Computed values

r2SCAN+rVV10 gives the band of the bend of CH bonded to two C and Hf (mixed with the Si-O stretch of OH bonded to Si; the 5th highest in wavenumber of 6 such; 2 modes per cell) at the reacting site after the step O-H* + HfCp(NMe2)3 → O-Hf(C5H5)(NMe2)2* + HNMe2 on Q³ α-cristobalite SiO2(101) surface (4.9 SiOH nm⁻²) (slab model with a cell area of 1.6 nm²) (remark: the product may have lower forms) a participation of the named motion in the band of 62 %.